Simulation summary

With r2SCAN+rVV10, we obtain for the etch step (*Ge)SiI3 + H(g) → *Ge• + SiHI3(g) (H• breaking the last Si-Ge back bond, from the Si side) on H-terminated Ge(111) (one H per surface Ge atom) (computational cell spanning 1.25 nm² in the surface plane) (remark: a state is metallic, and so sensitive to the k-mesh) a zero-point correction to the activation barrier (from the start of the path) of -0.02 eV.
Calculations on the etch step (*O)3SiF + HF(g) + NH3(g) → (*O)2SiF2 + *OH + NH3(g) (HF breaking the Si-O back bond, with NH3 as the proton's relay) on α-quartz SiO2(10-10) with 7.6 vicinal silanols per nm² (1.31 nm² cell) with r2SCAN+rVV10 (remark: a proton is already shared or passed in the adsorbed state; the reference surface relaxed to a lower form) yield a change in zero-point energy from the adsorbed reactant to the transition state of -0.06 eV and a ZPE correction to the coadsorption energy of both molecules before reaction of 0.24 eV.
Calculations on the reaction O-H* + GaMe3 → O-GaMe2* + CH4 (first ligand exchange) on hydroxylated monoclinic HfO2(-111), with 2.3 terminal OH and 2.3 bridging OH per nm² (1.31 nm² cell) with r2SCAN+rVV10 (remark: other bonds change too) yield a ZPE(TS) − ZPE(adsorbed reactants) of -0.12 eV, a vibrational zero-point contribution to the saddle-point energy relative to the reactants at infinite separation of -0.05 eV and a ZPE contribution to ΔE_rxn (separated products relative to separated reactants) of -0.01 eV.
With r2SCAN+rVV10, we obtain for the reaction O-Zr(C5H5)(NMe2)2* + H2O → O-Zr(C5H5)(NMe2)(OH)* + HNMe2 (co-reactant's ligand exchange; following O-H* + ZrCp(NMe2)3 → O-Zr(C5H5)(NMe2)2* + HNMe2; the grafted Zr is bonded to one O and one OH of the surface) on hydroxyl-terminated hexagonal La2O3(0001) with a surface OH density of 10.0 nm⁻² (cell cross-section 1.20 nm² parallel to the surface) a difference in zero-point energy between the transition state and the adsorbed state of -0.12 eV, a change in the transition-state energy on including ZPE, versus separated reactants of -0.01 eV, a zero-point vibrational energy (ZPVE) correction to the adsorption energy of the reactant before it reacts of 0.11 eV and a ZPE(separated products) − ZPE(separated reactants) of 0.08 eV.
Calculations on the reaction NH2* → NH* + H* (decomposition of an adsorbed fragment; the group's H moves to a surface N atom that is three or more bonds from its site, and its N atom bonds to a surface In atom that is two bonds from its site) at two bonded surface atoms (In-NH2 and N-H) on otherwise clean InN(11-20) (1.40 nm² cell) with r2SCAN+rVV10 yield a ZPVE correction to the activation barrier of -0.13 eV and a change in zero-point energy on reaction of -0.02 eV.
With r2SCAN+rVV10, we obtain for the etch step (*Si)2(*SiF)SiF → the surface without it + SiF2(g) (SiF2 leaving, with its neighbour's F; biaxially strained by +2%) on Si(100)-(2×1), with one F on each dimer atom (1.23 nm² cell) a ZPE correction to Ea of -0.11 eV.
Calculations on the etch step (*Ge)(*GeF)(*Si)SiF → the surface without it + SiF2(g) (SiF2 leaving, with its neighbour's F; once the site has reacted with 1 F2) on bare Si0.5Ge0.5(100) in the p(2×2) buckled-dimer reconstruction (computational cell spanning 1.22 nm² in the surface plane) with r2SCAN+rVV10 (remark: it's only for a move to another site; one random arrangement of the alloy; the saddle may be that of another motion) yield a ZPE correction to Ea of -0.08 eV.
With r2SCAN+rVV10, we obtain for the reaction O-H* + ZrCp(NMe2)3 → O-Zr(C5H5)(NMe2)2* + HNMe2 (first ligand exchange) on chlorinated α-Al2O3(0001), with 5.1 terminal Cl and 5.1 bridging OH per nm² (cell cross-section 1.37 nm² parallel to the surface) (remark: the saddle covers only a later part of the step) a ZPE correction to the activation barrier, measured from an intermediate of -0.04 eV and a change in the transition-state energy on including ZPE, versus separated reactants of 0.07 eV.
Calculations on the reaction O-H* + TiCp(OMe)3 → O-Ti(C5H5)(OMe)2* + MeOH (first ligand exchange) on hydroxylated anatase-phase TiO2 (001), terminal OH site density 4.7 per nm² (cell cross-section 1.28 nm² parallel to the surface) with r2SCAN+rVV10 yield a difference in zero-point energy between the transition state and the adsorbed state of -0.12 eV, a change in the transition-state energy on including ZPE, versus separated reactants of -0.08 eV, a zero-point vibrational energy (ZPVE) correction to the adsorption energy of the reactant before it reacts of 0.04 eV and a ZPE(separated products) − ZPE(separated reactants) of -0.02 eV.
With r2SCAN+rVV10, we obtain for the reaction B-N-H* + SiH2Cl2 → B-N-SiH2Cl* + HCl (next cycle's ligand exchange; following N-H* + BCl3 → N-BCl2* + HCl and then N-BCl2* + NH3 → N-BCl(NH2)* + HCl and then N-BCl(NH2)* + NH3 → N-B(NH2)2* + HCl; the grafted B is bonded to one NH of the surface) on β-Si3N4(0001) (NH2: 6.0/nm², NH: 6.0/nm²) (calculated in a cell of 1.50 square nanometers) a ZPE(TS) − ZPE(adsorbed reactants) of 0.00 eV, a vibrational zero-point contribution to the saddle-point energy relative to the reactants at infinite separation of 0.04 eV, a ΔZPE of adsorption prior to reaction of 0.03 eV and a ZPE contribution to ΔE_rxn (separated products relative to separated reactants) of -0.11 eV.
With r2SCAN+rVV10, we obtain for the reaction N-H* + SiCl4 → N-SiCl3* + HCl (first ligand exchange) on NH-terminated TiN(111) with NH at every N site of the next layer (cell cross-section 0.93 nm² parallel to the surface) a difference in zero-point energy between the transition state and the adsorbed state of -0.14 eV, a change in the transition-state energy on including ZPE, versus separated reactants of -0.13 eV, a zero-point vibrational energy (ZPVE) correction to the adsorption energy of the reactant before it reacts of 0.01 eV and a ZPE(separated products) − ZPE(separated reactants) of -0.10 eV.
Calculations on the reaction N-GaMe2* + NH2 → N-GaMe(NH2)* + Me (ligand's substitution by a radical; following N-H* + GaMe3 → N-GaMe2* + CH4; the grafted Ga is bonded to one N and one NH2 of the surface) on NH2/H-terminated GaN(10-10), with one NH2 per surface Ga and one H per surface N (cell cross-section 0.99 nm² parallel to the surface) with r2SCAN+rVV10 yield a difference in zero-point energy between the transition state and the adsorbed state of 0.05 eV, a change in the transition-state energy on including ZPE, versus separated reactants of 0.11 eV, a zero-point vibrational energy (ZPVE) correction to the adsorption energy of the reactant before it reacts of 0.06 eV and a ZPE(separated products) − ZPE(separated reactants) of 0.02 eV.
With r2SCAN+rVV10, we obtain for the reaction NH3(g) + C2H5* → NH2* + C2H6(g) (exchange with a surface group; the molecule's H atom bonds to the surface group's C atom, and the rest of the molecule stays on the surface) at a surface Al atom on otherwise H-covered AlN(0001) (H on three top atoms in four, a neighbouring Al bears H, 1.00 nm² cell) a difference in zero-point energy between the transition state and the adsorbed state of -0.12 eV, a change in the transition-state energy on including ZPE, versus separated reactants of 0.01 eV, a zero-point vibrational energy (ZPVE) correction to the adsorption energy of the reactant before it reacts of 0.13 eV and a ZPE(separated products) − ZPE(separated reactants) of 0.09 eV.
With r2SCAN+rVV10, we obtain for the reaction O-Ga(NMe2)2* + H2O → O-Ga(NMe2)(OH)* + HNMe2 (co-reactant's ligand exchange; following O-H* + Ga(NMe2)3 → O-Ga(NMe2)2* + HNMe2; the grafted Ga is bonded to one O and one OH of the surface) on hydroxylated wurtzite ZnO(0001) with 5.6 bridging OH/nm² (cell cross-section 1.08 nm² parallel to the surface) (remark: the polar slab has an unscreened field) a difference in zero-point energy between the transition state and the adsorbed state of -0.13 eV, a change in the transition-state energy on including ZPE, versus separated reactants of 0.01 eV, a zero-point vibrational energy (ZPVE) correction to the adsorption energy of the reactant before it reacts of 0.13 eV and a ZPE(separated products) − ZPE(separated reactants) of 0.08 eV.
Calculations on the reaction O-H* + AlEt3 → O-AlEt2* + C2H6 (first ligand exchange) on monoclinic ZrO2(-111) bearing 4.5 bridging OH per nm² (hydroxylated) (calculated in a cell of 1.33 square nanometers) with r2SCAN+rVV10 yield a ZPE(TS) − ZPE(adsorbed reactants) of -0.09 eV, a vibrational zero-point contribution to the saddle-point energy relative to the reactants at infinite separation of -0.06 eV and a ZPE contribution to ΔE_rxn (separated products relative to separated reactants) of 0.03 eV.